Simulation summary

At the DFT (r2SCAN) level, an O atom (bonded to 1 In, 1 Ga and 1 Zn; 3.30 Å from the defect) at interstitial H (charge -1; as a hydroxyl; nearest metals Ga at 2.4 Å, Zn at 2.6 Å, In at 2.8 Å, Ga at 3.1 Å and Zn at 3.3 Å) in InGaZnO4 in the amorphous state (remark: not checked against measurements; a learned potential made the glass; metals trap two of the electrons, and in HSE06 such forms are almost never as stable as charge +1; includes a lasting rearrangement of the glass; without the cell's charged background, about 0.2 eV higher per unit of positive charge; with the core hole its sign may differ) shows an initial-state O 1s binding-energy shift (relative to its element's mean in the defect-free film) of -0.63 eV and an initial-state O 1s binding-energy shift (relative to the same atom without the defect) of -0.48 eV.